DFT results

Tl2HgGeTe4(0 0 1) surface in I-42m, thickness t = 10.5 Å by HSE06 (remark: doubtful: it includes the strain energy of another functional's geometry) → surface energy γ 0.49 J/m2
SrAsH(1 1 0) surface in P21/m, thickness t = 6.3 Å by r2SCAN+D3(BJ)+SOC (remark: doubtful: it includes the strain energy of another functional's geometry) → surface energy γ 0.47 J/m2